Computed values

crystal & symmetry & functional & result \\
\hline
CuRuMoW & Pmm2 & MACE-MPA-0 (machine-learned potential) & shear modulus (VRH average) 40.38 GPa; Hill-averaged Young's modulus 115.2 GPa; Poisson's ratio from the Hill-averaged bulk and shear moduli 0.426; longitudinal wave velocity of the polycrystalline aggregate 4.954 km/s; polycrystalline transverse sound velocity 1.780 km/s; elastic Debye temperature θ_D 247.0 K \\
BiBaAsO₆ & P312 & MACE-MPA-0 (machine-learned potential) & shear modulus (VRH average) 33.27 GPa; Hill-averaged Young's modulus 87.76 GPa; elastic tensor component C11 177.6 GPa; elastic tensor component C12 94.57 GPa; elastic tensor component C13 38.07 GPa; elastic tensor component C33 93.77 GPa \\